According to DFT (r2SCAN), Ag2Au5Pd2 (No. 12) has a lattice constant a of 9.038 Å, a lattice constant b of 4.104 Å, a lattice constant c of 8.582 Å, a density of 15.51 g/cm³, a mean distance to the nearest neighbour of 2.829 Å and a β of the conventional cell of 108.0 °.
According to DFT (r2SCAN), the Cu_Rh defect (next to 4 Rh, 8 Ti and 2 V) in Rh5VTi6 (No. 12) (1 in every 15 substituted) has a lattice constant a of 4.332 Å, a lattice constant b of 12.97 Å, a lattice constant c of 6.233 Å, a mean distance from the doped site to its 14 nearest neighbours of 2.829 Å and a change in volume per atom of -0.183 %.
At the DFT (r2SCAN) level, the Pb_Ag defect in SnHgAg2S2Te2 (No. 42) (1 in every 8 substituted) shows a lattice constant a of 8.633 Å, a lattice constant b of 8.989 Å, a lattice constant c of 12.37 Å, a mean distance from the doped site to its 4 nearest neighbours of 2.974 Å and a change in volume per atom of 2.923 %.
At the r²SCAN+rVV10 level, the Sn_Mo defect in 2H-molybdenum ditelluride (1 in every 8 substituted) shows a lattice constant a of 3.553 Å, a lattice constant c of 14.51 Å, a mean distance from the doped site to its 6 nearest neighbours of 2.979 Å and a change in volume per atom of 3.694 %.